DFT (PBEsol) gives a two-dimensional structure of MoWTe4 an ionization potential (IP) of 4.8 eV.

DFT (PBE) predicts that a two-dimensional structure of VS2 (+3% biaxial strain in its plane) has an ionization potential (IP) of 6.0 eV.

HSE06@PBE gives a two-dimensional structure of Sn2SSe an ionization potential (IP) of 4.4 eV.

DFT (PBE) gives a sheet of SnMgO2 (remark: doubtful) an ionization potential (IP) of 3.8 eV.

PW91 gives a two-dimensional structure of HgGeI4 an ionization potential (IP) of 5.9 eV.

HSEsol gives a two-dimensional structure of InS an ionization potential (IP) of 7.0 eV.

WC predicts that a two-dimensional structure of WS2 has an ionization potential (IP) of 5.7 eV.

DFT (PBE) gives a sheet of SnO (+1.6% biaxial strain in its plane) an ionization potential (IP) of 5.4 eV.

DFT (PBE) predicts that a two-dimensional structure of Mo2S3Se (+0.5% biaxial strain in its plane) (remark: doubtful) has an ionization potential (IP) of 6.0 eV.

DFT (PBE) gives a sheet of WSSe (remark: doubtful) an ionization potential (IP) of 5.8 eV.

DFT-LDA predicts that a sheet of GeSb2Se4 (-2% uniaxial strain in its plane, at right angles to a shortest lattice vector) (remark: doubtful) has an ionization potential (IP) of 4.8 eV.

HSE06@PBE predicts that a two-dimensional structure of GaS (+0.5% uniaxial strain in its plane, at right angles to a shortest lattice vector) has an ionization potential (IP) of 6.8 eV.

HSEsol predicts that a two-dimensional structure of GeSnSSe3 (on the lattice of TiSnSSe3) (remark: doubtful: the step to a band edge, which was taken from another method's bands, may not hold here) has an ionization potential (IP) of 6.0 eV.

HSE06@PBE gives a two-dimensional structure of ZrHf2S3Se3 (+2% uniaxial strain along a shortest lattice vector, other dimensions held) an ionization potential (IP) of 6.4 eV.

HSE06@PBE gives a sheet of Bi3SbTe6 an ionization potential (IP) of 5.5 eV.

DFT (PBEsol) predicts that a two-dimensional structure of PdTe2 (-1% biaxial strain in its plane) has an ionization potential (IP) of 5.2 eV.

r2SCAN meta-GGA gives a two-dimensional structure of SnPbCl4 (+2% uniaxial strain along a shortest lattice vector) an ionization potential (IP) of 7.0 eV.

DFT (PBEsol) gives a sheet of GaSbS3 an ionization potential (IP) of 5.9 eV.

HSE06 hybrid DFT gives a two-dimensional structure of WCu2S4 (+2% biaxial strain in its plane) an ionization potential (IP) of 6.5 eV.

AM05 gives a two-dimensional structure of GaBCO (remark: doubtful) an ionization potential (IP) of 6.0 eV.

DFT-LDA gives a two-dimensional structure of BiSbSe3 (+2.4% biaxial strain in its plane) (remark: doubtful) an ionization potential (IP) of 6.0 eV.

HSE06@PBE gives a two-dimensional structure of MoWSe4 (+3% biaxial strain in its plane) an ionization potential (IP) of 5.5 eV.

r2SCAN meta-GGA gives a sheet of BaGeO2 an ionization potential (IP) of 3.1 eV.

DFT (PBEsol) predicts that a two-dimensional structure of CdBrI (-0.8% biaxial strain in its plane) (remark: doubtful) has an ionization potential (IP) of 6.4 eV.